First-principles data

r2SCAN + Landauer transport predicts that Al at the (11-23)[1-100] symmetric tilt grain boundary in hcp Ru (substituting for Ru, 1.21 solute atoms per nm²) (remark: this method missed its lab check on pure metals' clean boundaries; may not be converged) has an excess specific resistance relative to the clean boundary of -0.009 fΩ m², a resistance-area product of 0.641 fΩ m², a mean electron reflection probability of 52.8 % and a Landauer conductance per unit cross-sectional area of 0.8232 ×10¹⁵ S/m². PBEsol with spin–orbit coupling + Landauer transport gives the P-doped Σ3 (111)[1-10] coherent twin grain boundary of fcc Ir (occupying Ir lattice sites, 1.3 solutes per nm²) (remark: the same calculation in r2SCAN missed its lab check on pure metals' clean boundaries; may not be converged) an excess specific resistance relative to the clean boundary of 0.117 fΩ m², a resistance-area product of 0.255 fΩ m², a mean electron reflection probability of 31.6 % and a Landauer conductance per unit cross-sectional area of 1.241 ×10¹⁵ S/m². r2SCAN + Landauer transport predicts that F at the Σ9 (114)[1-10] symmetric tilt boundary in body-centred cubic Mo (solute in interstitial positions, 2.37 per nm² of boundary area) (remark: this method missed its lab check on pure metals' clean boundaries) has an excess specific resistance relative to the clean boundary of 0.105 fΩ m², a resistance-area product of 0.996 fΩ m², a mean electron reflection probability of 55.1 % and a Landauer conductance per unit cross-sectional area of 0.5526 ×10¹⁵ S/m². LAK + Landauer transport gives RuAl (CsCl structure) Σ3 (112)[1-10] STGB containing W substituted for Al (number of solute atoms per unit GB area = 1.15 nm⁻²) (remark: the same calculation in r2SCAN missed its lab check on pure metals' clean boundaries; may not be converged) an excess specific resistance relative to the clean boundary of 0.045 fΩ m², a resistance-area product of 0.742 fΩ m², a mean electron reflection probability of 50.3 % and a Landauer conductance per unit cross-sectional area of 0.6779 ×10¹⁵ S/m². LAK + Landauer transport gives the Cu-doped Σ3 (111)[1-10] coherent twin grain boundary of fcc Rh (occupying Rh lattice sites, 3.2 solutes per nm²) (remark: the same calculation in r2SCAN missed its lab check on pure metals' clean boundaries; may not be converged) an excess specific resistance relative to the clean boundary of 0.136 fΩ m², a resistance-area product of 0.203 fΩ m², a mean electron reflection probability of 31.3 % and a Landauer conductance per unit cross-sectional area of 1.538 ×10¹⁵ S/m². PBEsol + Landauer transport gives Si substituting for Cu at the (211) twin boundary in θ-CuAl2 (number of solute atoms per unit GB area = 2.71 nm⁻²) (remark: the same calculation in r2SCAN missed its lab check on pure metals' clean boundaries; may include another fault beside the boundary; may not be converged) an excess specific resistance relative to the clean boundary of 0.1 fΩ m², a resistance-area product of 0.967 fΩ m², a mean electron reflection probability of 48.8 % and a Landauer conductance per unit cross-sectional area of 0.5049 ×10¹⁵ S/m². LAK + Landauer transport predicts that Al solute at the Cu Σ5(310)[001] STGB (fcc) (occupying Cu lattice sites, 4.95 solutes per nm²) (remark: the same calculation in r2SCAN missed its lab check on pure metals' clean boundaries; may not be converged) has an excess specific resistance relative to the clean boundary of 0.063 fΩ m², a resistance-area product of 0.220 fΩ m², a mean electron reflection probability of 20.0 % and a Landauer conductance per unit cross-sectional area of 0.9126 ×10¹⁵ S/m². r2SCAN + Landauer transport gives S substituting for Co at the Σ3 (112)[1-10] symmetric tilt grain boundary in fluorite CoSi2 (number of solute atoms per unit GB area = 2.89 nm⁻²) (remark: this method missed its lab check on pure metals' clean boundaries; may not be converged) an excess specific resistance relative to the clean boundary of 0.89 fΩ m², a resistance-area product of 2.60 fΩ m², a mean electron reflection probability of 67.8 % and a Landauer conductance per unit cross-sectional area of 0.2610 ×10¹⁵ S/m². PBEsol + Landauer transport gives Sn substituting for Ni at the Σ5 (310)[001] symmetric tilt grain boundary in CsCl-type NiAl (3.86 solute atoms per nm²) (remark: the same calculation in r2SCAN missed its lab check on pure metals' clean boundaries; the solute changed the boundary's structure; may not be converged) an excess specific resistance relative to the clean boundary of 0.313 fΩ m², a resistance-area product of 0.869 fΩ m², a mean electron reflection probability of 46.6 % and a Landauer conductance per unit cross-sectional area of 0.5368 ×10¹⁵ S/m². LAK + Landauer transport gives P substituting for Al at the Σ3 (112)[1-10] symmetric tilt grain boundary in L12 Al3Sc (number of solute atoms per unit GB area = 1.22 nm⁻²) (remark: the same calculation in r2SCAN missed its lab check on pure metals' clean boundaries; may not be converged) an excess specific resistance relative to the clean boundary of 0 fΩ m², a resistance-area product of 1.77 fΩ m², a mean electron reflection probability of 49.9 % and a Landauer conductance per unit cross-sectional area of 0.2813 ×10¹⁵ S/m². r2SCAN + Landauer transport predicts that an interstitial nitrogen impurity at the (101) twin interface in C54 TiSi2 (2.49 solute atoms per nm², with a the shortest axis and c the longest) (remark: this method missed its lab check on pure metals' clean boundaries; may not be converged) has an excess specific resistance relative to the clean boundary of 0.442 fΩ m², a resistance-area product of 1.42 fΩ m², a mean electron reflection probability of 47.8 % and a Landauer conductance per unit cross-sectional area of 0.3359 ×10¹⁵ S/m². LAK + Landauer transport predicts that S substituting for Si at the (011) twin boundary in MnP-type NiSi (1.51 solute atoms per nm²) (remark: the same calculation in r2SCAN missed its lab check on pure metals' clean boundaries; may not be converged) has an excess specific resistance relative to the clean boundary of -0.020 fΩ m², a resistance-area product of 1.87 fΩ m², a mean electron reflection probability of 51.1 % and a Landauer conductance per unit cross-sectional area of 0.2735 ×10¹⁵ S/m².